Compound & Symmetry & Method & B$_0$ [GPa] \\
\hline
trigonal Ba$_3$As$_6$N$_8$O$_6$ & No. 147 & SevenNet-0 (machine-learned potential) & 57 \\